First-principles data

Q: What does r2SCAN+rVV10 give for the tantalum niobium sulfide Ta<sub>3</sub>NbS<sub>8</sub> [No. 166]?
A: The small-sphere absorption in water over the 400–700 nm range is 26 μm²/μm³ and the small-sphere absorption in water over the 700–1350 nm range is 7.2 μm²/μm³.

Task: estimate the HSE06 result for the cesium rubidium rhodium fluoride Cs<sub>2</sub>RbRhF<sub>6</sub> [No. 225].
Answer: computed minimum direct band gap 4.69 eV, computed electronic band gap E<sub>g</sub> with SOC included 4.57 eV and computed smallest same-k valence-to-conduction gap with SOC 4.57 eV